Simulation summary

At the PET-OMat-S (machine-learned potential) level, Tl substituting for Sn in rock-salt SnSe [Fm-3m] (1 in 16) shows a substitution energy of 0.05 eV.